Computed values

Calculations on an O atom (bonded to 3 In; 2.99 Å from the defect) at an O vacancy holding one H (charge -1; as H on metal; the missing O was bonded to 1 Ga and 2 Zn; nearest metals Zn at 2.0 Å, Zn at 2.0 Å, Ga at 2.1 Å, In at 2.6 Å and Ga at 3.3 Å) in amorphous In-Ga-Zn-O (In:Ga:Zn = 5:1:3) with DFT-r2SCAN (remark: not checked against measurements; a learned potential made the glass; metals trap two of the electrons, and in HSE06 such forms are almost never as stable as charge +1; without the cell's charged background, about 0.2 eV higher per unit of positive charge; with the core hole its sign may differ) yield an O 1s BE shift (initial state only) vs. mean O BE of the defect-free film of -0.28 eV and a change in the atom's initial-state O 1s binding energy on introducing the defect of -0.12 eV.
With DFT-r2SCAN, we obtain for an O atom (bonded to 3 Ga; 3.48 Å from the defect) at interstitial H (charge -1; as H on metal; nearest metals Ga at 1.6 Å, Ga at 2.5 Å, Ga at 2.6 Å, Ga at 2.8 Å and Ga at 3.7 Å) in amorphous Ga2O3 (remark: not checked against measurements; a learned potential made the glass; usually not the lowest form at this charge; includes a lasting rearrangement of the glass; without the cell's charged background, about 0.2 eV higher per unit of positive charge; with the core hole its sign may differ) an O 1s BE shift (initial state only) vs. mean O BE of the defect-free film of -0.06 eV and a change in the atom's initial-state O 1s binding energy on introducing the defect of -0.48 eV.
With DFT-r2SCAN, we obtain for an O atom (bonded to 3 In and 1 Zn; 3.46 Å from the defect) at an O vacancy holding two H (charge +2; as one H on metal and a hydroxyl; the missing O was bonded to 4 In and 1 Zn; nearest metals Zn at 2.0 Å, In at 2.3 Å, In at 2.6 Å, In at 2.7 Å and In at 2.8 Å) in amorphous In-Zn oxide (In:Zn = 5:1) (remark: not checked against measurements; a learned potential made the glass; without the cell's charged background, about 0.2 eV higher per unit of positive charge; with the core hole its sign may differ) an O 1s BE shift (initial state only) vs. mean O BE of the defect-free film of 0.07 eV and a change in the atom's initial-state O 1s binding energy on introducing the defect of 0.19 eV.
With DFT-r2SCAN, we obtain for an O atom (bonded to 1 In, 1 Ga and 1 Zn; 2.29 Å from the defect) at interstitial H (charge -1; as a hydroxyl; nearest metals Zn at 2.4 Å, In at 2.7 Å, Zn at 2.8 Å, In at 2.9 Å and In at 2.9 Å) in low-density non-crystalline InGaZnO4 (mass density 5.24 g/cm³) (remark: not checked against measurements; a learned potential made the glass; it may ionize in a larger cell; metals trap two of the electrons, and in HSE06 such forms are almost never as stable as charge +1; without the cell's charged background, about 0.2 eV higher per unit of positive charge; with the core hole its sign may differ) an O 1s BE shift (initial state only) vs. mean O BE of the defect-free film of 0.06 eV and a change in the atom's initial-state O 1s binding energy on introducing the defect of -0.20 eV.
Calculations on an O atom (bonded to 1 In and 2 Ga; 3.53 Å from the defect) at an O vacancy (charge 0; the missing O was bonded to 1 In, 1 Ga and 1 Zn; nearest metals Ga at 1.4 Å, Zn at 1.6 Å, In at 2.4 Å, Ga at 3.1 Å and In at 3.4 Å) in amorphous In-Ga-Zn-O (In:Ga:Zn = 1:3:2) with DFT-r2SCAN (remark: not checked against measurements; a learned potential made the glass; with the core hole its sign may differ) yield an O 1s BE shift (initial state only) vs. mean O BE of the defect-free film of 0.11 eV and a change in the atom's initial-state O 1s binding energy on introducing the defect of 0.07 eV.
Calculations on an O atom (bonded to 2 In, 1 Ga and 1 Zn; to 2 In and 1 Ga without the defect; 2.44 Å from the defect) at an O vacancy holding one H (charge -1; as H on metal; the missing O was bonded to 1 In and 2 Ga; nearest metals In at 1.6 Å, Ga at 1.7 Å, Ga at 2.0 Å, Zn at 3.4 Å and In at 3.8 Å) in amorphous In-Ga-Zn-O (In:Ga:Zn = 1:2:1) with DFT-r2SCAN (remark: not checked against measurements; a learned potential made the glass; metals trap two of the electrons, and in HSE06 such forms are almost never as stable as charge +1; without the cell's charged background, about 0.2 eV higher per unit of positive charge; with the core hole its sign may differ) yield an O 1s BE shift (initial state only) vs. mean O BE of the defect-free film of -0.38 eV and a change in the atom's initial-state O 1s binding energy on introducing the defect of 0.27 eV.
With DFT-r2SCAN, we obtain for an O atom (neighbours Ga at 1.85 Å (which has 4 O), Ga at 1.96 Å (4 O), Zn at 2.01 Å (4 O), Ga at 2.25 Å (5 O); 3.12 Å from the defect) at an O vacancy (charge +2; the missing O was bonded to 1 Ga and 2 Zn; nearest metals Ga at 2.3 Å, Zn at 2.9 Å, Ga at 2.9 Å, Zn at 2.9 Å and Ga at 3.3 Å) in amorphous Ga-Zn oxide (Ga:Zn = 5:1) (remark: not checked against measurements; a learned potential made the glass; without the cell's charged background, about 0.2 eV higher per unit of positive charge; with the core hole its sign may differ) an O 1s BE shift (initial state only) vs. mean O BE of the defect-free film of 0.90 eV and a change in the atom's initial-state O 1s binding energy on introducing the defect of 0.42 eV.
Calculations on an O atom (of a hydroxyl; neighbours Ga at 1.92 Å (which has 5 O), In at 2.29 Å (6 O), In at 2.43 Å (5 O); H at 1.004 Å; 1.0 Å from the defect) at interstitial H (charge -1; as a hydroxyl; nearest metals Ga at 2.4 Å, Zn at 2.6 Å, Zn at 2.6 Å, In at 2.8 Å and Ga at 2.9 Å) in amorphous In-Ga-Zn-O (In:Ga:Zn = 2:2:1) with DFT-r2SCAN (remark: not checked against measurements; a learned potential made the glass; it may ionize in a larger cell; metals trap two of the electrons, and in HSE06 such forms are almost never as stable as charge +1; without the cell's charged background, about 0.2 eV higher per unit of positive charge; with the core hole its sign may differ) yield an O 1s BE shift (initial state only) vs. mean O BE of the defect-free film of 0.68 eV and a change in the atom's initial-state O 1s binding energy on introducing the defect of 0.62 eV.
Calculations on an O atom (bonded to 1 Ga and 3 Zn; 3.69 Å from the defect) at interstitial H (charge +1; as a hydroxyl; nearest metals Zn at 2.5 Å, Zn at 2.5 Å, Zn at 2.7 Å, Zn at 2.9 Å and Zn at 3.2 Å) in amorphous Ga-Zn mixed oxide with a molar Ga-to-Zn ratio of 1:2 with DFT-r2SCAN (remark: not checked against measurements; a learned potential made the glass; includes a lasting rearrangement of the glass; without the cell's charged background, about 0.2 eV higher per unit of positive charge; with the core hole its sign may differ) yield an O 1s BE shift (initial state only) vs. mean O BE of the defect-free film of 0.35 eV and a change in the atom's initial-state O 1s binding energy on introducing the defect of 0.12 eV.
Calculations on an O atom (bonded to 4 In; to 3 In without the defect; 2.77 Å from the defect) at an O vacancy (charge +2; the missing O was bonded to 4 In; nearest metals In at 2.2 Å, In at 2.3 Å, In at 2.3 Å, In at 2.7 Å and In at 3.6 Å) in amorphous In2O3 with DFT-r2SCAN (remark: not checked against measurements; a learned potential made the glass; includes a lasting rearrangement of the glass; without the cell's charged background, about 0.2 eV higher per unit of positive charge; with the core hole its sign may differ) yield an O 1s BE shift (initial state only) vs. mean O BE of the defect-free film of 0.48 eV and a change in the atom's initial-state O 1s binding energy on introducing the defect of 0.51 eV.
With DFT-r2SCAN, we obtain for an O atom (bonded to 1 In and 3 Zn; 3.59 Å from the defect) at an O vacancy holding two H (charge +2; as one H on metal and a hydroxyl; the missing O was bonded to 1 In and 3 Zn; nearest metals Zn at 1.9 Å, Zn at 2.0 Å, Zn at 2.4 Å, In at 2.6 Å and Ga at 3.1 Å) in amorphous In-Ga-Zn oxide (In:Ga:Zn = 1:1:4) (remark: not checked against measurements; a learned potential made the glass; without the cell's charged background, about 0.2 eV higher per unit of positive charge; with the core hole its sign may differ) an O 1s BE shift (initial state only) vs. mean O BE of the defect-free film of 0.57 eV and a change in the atom's initial-state O 1s binding energy on introducing the defect of 0.14 eV.
With DFT-r2SCAN, we obtain for an O atom (bonded to 3 In and 1 Zn; 2.93 Å from the defect) at interstitial H (charge -1; as H on metal; nearest metals Zn at 1.7 Å, Zn at 1.8 Å, In at 2.6 Å, In at 2.9 Å and Ga at 3.0 Å) in amorphous In-Ga-Zn-O (In:Ga:Zn = 5:1:6) (remark: not checked against measurements; a learned potential made the glass; usually not the lowest form at this charge; without the cell's charged background, about 0.2 eV higher per unit of positive charge; with the core hole its sign may differ) an O 1s BE shift (initial state only) vs. mean O BE of the defect-free film of -0.34 eV and a change in the atom's initial-state O 1s binding energy on introducing the defect of 0.14 eV.
Calculations on an O atom (bonded to 3 In; to 4 In without the defect; 3.74 Å from the defect) at interstitial H (charge +1; as a hydroxyl; nearest metals In at 2.7 Å, In at 2.7 Å, In at 2.9 Å, Ga at 2.9 Å and In at 3.0 Å) in amorphous In-Ga mixed oxide with a molar In-to-Ga ratio of 1:1 with DFT-r2SCAN (remark: not checked against measurements; a learned potential made the glass; without the cell's charged background, about 0.2 eV higher per unit of positive charge; with the core hole its sign may differ) yield an O 1s BE shift (initial state only) vs. mean O BE of the defect-free film of -0.18 eV and a change in the atom's initial-state O 1s binding energy on introducing the defect of -0.25 eV.
Calculations on an O atom (bonded to 2 Ga and 1 Zn; 3.06 Å from the defect) at an O vacancy holding one H (charge -1; as H on metal; the missing O was bonded to 1 Ga and 3 Zn; nearest metals Ga at 1.5 Å, Zn at 1.7 Å, Zn at 1.8 Å, Zn at 2.0 Å and Ga at 3.3 Å) in amorphous Ga-Zn mixed oxide with a molar Ga-to-Zn ratio of 1:1 with DFT-r2SCAN (remark: not checked against measurements; a learned potential made the glass; metals trap two of the electrons, and in HSE06 such forms are almost never as stable as charge +1; without the cell's charged background, about 0.2 eV higher per unit of positive charge; with the core hole its sign may differ) yield an O 1s BE shift (initial state only) vs. mean O BE of the defect-free film of -0.12 eV and a change in the atom's initial-state O 1s binding energy on introducing the defect of -0.27 eV.
With DFT-r2SCAN, we obtain for an O atom (bonded to 1 In, 1 Ga and 1 Zn; 1.64 Å from the defect) at interstitial H (charge +1; as a hydroxyl; nearest metals Ga at 2.4 Å, In at 2.6 Å, In at 2.6 Å, Zn at 2.7 Å and In at 2.8 Å) in amorphous In-Ga-Zn-O (In:Ga:Zn = 3:1:2) (remark: not checked against measurements; a learned potential made the glass; without the cell's charged background, about 0.2 eV higher per unit of positive charge; with the core hole its sign may differ) an O 1s BE shift (initial state only) vs. mean O BE of the defect-free film of 0.47 eV and a change in the atom's initial-state O 1s binding energy on introducing the defect of 0.57 eV.
With DFT-r2SCAN, we obtain for an O atom (neighbours Zn at 1.84 Å (which has 4 O), Zn at 1.98 Å (4 O), Zn at 2.03 Å (4 O), In at 2.24 Å (5 O); 2.6 Å from the defect) at an O vacancy holding two H (charge 0; as two H on metals; the missing O was bonded to 2 In and 2 Zn; nearest metals Zn at 2.1 Å, Zn at 2.2 Å, In at 2.2 Å, In at 2.5 Å and Zn at 3.5 Å) in amorphous In-Ga-Zn oxide (In:Ga:Zn = 1:1:2) (remark: not checked against measurements; a learned potential made the glass; with the core hole its sign may differ) an O 1s BE shift (initial state only) vs. mean O BE of the defect-free film of -0.31 eV and a change in the atom's initial-state O 1s binding energy on introducing the defect of -0.33 eV.